First-principles data

crystal; theory; remark; base-10 logarithm of the forward reaction rate constant in s⁻¹ at 200 °C; base-10 logarithm of the forward reaction rate constant in s⁻¹ at 300 °C; base-10 logarithm of the forward reaction rate constant in s⁻¹ at 400 °C; log10 of the reverse rate coefficient in s⁻¹ per surface site at 300 °C, for unit coverages of the reacting species
the reaction RuHOF3* → RuOF3* + H* on Ru(0001); harmonic transition-state theory on RPBE//rev-vdW-DF2; further bonds break past the saddle; 10.1; 10.7; 11.2; 6.0
surface reaction CH₂CCH_ads → CH₂CC_ads + H_ads on single-crystal Mo(111); harmonic transition-state theory on rev-vdW-DF2; this method missed its lab check on barriers; 8.7; 9.5; 10.1; 5.4